With r2SCAN+DMFT at 600 K with a fixed double counting, paramagnetic, with an assumed rate for phonons, we obtain for orthorhombic MnFe$_{2}$ (space group Cmcm) a dc resistivity ρ at T = 600 K (DMFT) of 90 micro-ohm cm and a Seebeck coefficient S of the paramagnetic phase at T = 600 K from DMFT of -2 μV K⁻¹.